First-principles data

compound  space group  system  method  remark  formation enthalpy [eV]
Bi1 Ca4 N1 Se1  Cmcm, No. 63  Hᵢ×, supercell size: 28 atoms, reference: pure elements  r²SCAN+SOC  doubtful: it includes the strain energy of another functional's geometry  0.87
C1 In2 Ni6  Fm3̄m, No. 225  V_C×, supercell size: 36 atoms, reference: pure elements  optB88-vdW  doubtful: it includes the strain energy of another functional's geometry  0.09
Nb9 Ta7  Pm3̄m, No. 221  V_Ta× (site 1 of 3), 32-atom simulation cell, Nb-rich chemical potentials  PET-OMAD-S (machine-learned potential)  -  2.52
Cu10 Mg1 Sr1  Pmmm, No. 47  V_Cu× (site 4 of 5), supercell size: 24 atoms, reference: pure elements  GGA-PBEsol  -  0.73
Zr2NbMoS8  Imm2  neutral S vacancy (site 4 of 4), 24-atom cell, from the pure elements  r²SCAN+rVV10  -  3.14
Ba1 La2 O6 Ru1  R3̄, No. 148  V_La×, supercell size: 40 atoms, reference: pure elements  vdW-DF2  doubtful: it includes the strain energy of another functional's geometry  5.32
B1 Na3 S3  C2/c, No. 15  V_B×, supercell size: 28 atoms, reference: pure elements  HSE06 hybrid DFT  doubtful: it includes the strain energy of another functional's geometry  3.07
Bi1 Fe2 Na1 O6  R3, No. 146  V_Na×, supercell size: 40 atoms, reference: pure elements  r2SCAN meta-GGA  -  4.35
Cd1 Mg2 Te4 Zn1  Pmm2, No. 25  Zn_Te× (next to 2 Cd and 2 Mg), supercell size: 32 atoms, reference: pure elements  HSE06 hybrid DFT  -  3.86
Al1 As8 In7  R3m, No. 160  V_As× (site 7 of 8), supercell size: 48 atoms, reference: pure elements  SevenNet-0 (machine-learned potential)  -  1.50
B2 Ba2 Pt7 Sr1  C2/m, No. 12  V_Ba×, supercell size: 36 atoms, reference: pure elements  HSE06 hybrid DFT  doubtful: it includes the strain energy of another functional's geometry  1.91
VIr8  I4/mmm  neutral V-on-Ir antisite (next to 11 Ir and 1 V), 27-atom cell, V-rich  r²SCAN+SOC  doubtful: it includes the strain energy of another functional's geometry  -1.43
Rh3 Sn2 Y1  P6mm, No. 183  Rh_Sn×, supercell size: 36 atoms, reference: pure elements  HSE06 hybrid DFT  doubtful: it includes the strain energy of another functional's geometry  2.64
Ga2 Sc3 Zn1  P4/mmm, No. 123  Ga_Zn×, supercell size: 24 atoms, reference: pure elements  MS-B86bl  doubtful: it includes the strain energy of another functional's geometry  -0.46
C1 Hf1 Te1 Zr1  P3̄m1, No. 164  Hf_Zr×, supercell size: 32 atoms, reference: pure elements  r2SCAN meta-GGA  -  0.23
B1 Ga1 In2 P4  Pm, No. 6  V_P× (site 4 of 4), supercell size: 32 atoms, reference: pure elements  HSE06 hybrid DFT  doubtful: it includes the strain energy of another functional's geometry  1.85